DFT results

Task: estimate the GGA-PBEsol result for La2ZnSiO6 in P4/mmm.
Answer: ΔEf -2.9 eV/atom